Computed values

crystal & space group & case & theory & lowest zone-center optical phonon frequency (negative if imaginary) [1/cm] \\
\hline
L10 PdHg & - & - & r2SCAN meta-GGA & 114.6 \\
Sn2Zn3SeTe4 & Cm & - & PET-MAD-S 1.6 (machine-learned potential) & 20.96 \\
lithium lead gallium telluride (Li3PbGaTe4) & P-43m & - & PW91 & 25.67 \\
intermetallic Au2CuIn3Sn6 & Cm & - & MACE-MPA-0 (machine-learned potential) & 15.15 \\
silver potassium bromide (AgKBr2) & P4/mmm & - & PET-MAD-S 1.6 (machine-learned potential) & -76.18 \\
calcium titanium lead oxide (Ca2TiPbO6) & P4/mmm & - & MACE-MPA-0 (machine-learned potential) & -257.4 \\
hafnium zirconium titanium nitride (HfZr3TiN5) & Cm & - & PET-MAD-S 1.6 (machine-learned potential) & 118.9 \\
intermetallic SnBi & I-4m2 & +2.4% (100) biaxial strain & PET-OMat-S (machine-learned potential) & 44.25 \\